First-principles data

Q: What does r²SCAN give for Mn4Fe3Al (space group #123)?
A: The heat of formation is -0.01 eV atom⁻¹.

Task: estimate the r²SCAN result for Ba2B10O17 (space group #2).
Answer: heat of formation -2.77 eV atom⁻¹

Q: What does r²SCAN+rVV10 give for Tb2PdGe2 (space group #12)?
A: The heat of formation is -1.04 eV atom⁻¹.

Task: estimate the r²SCAN result for CrMnB3 (space group #63) (spin polarisation off).
Answer: heat of formation -0.27 eV atom⁻¹

Task: estimate the r²SCAN result for UCoGa5 (space group #123).
Answer: heat of formation -0.04 eV atom⁻¹

Task: estimate the r²SCAN+rVV10 result for Mg3MoO6 (space group #146).
Answer: heat of formation -2.69 eV atom⁻¹

Task: estimate the r²SCAN result for TaPd6Pt (space group #139).
Answer: heat of formation -0.37 eV atom⁻¹

Q: What does r²SCAN give for KCu4Se2 (space group #166)?
A: The heat of formation is -0.33 eV atom⁻¹.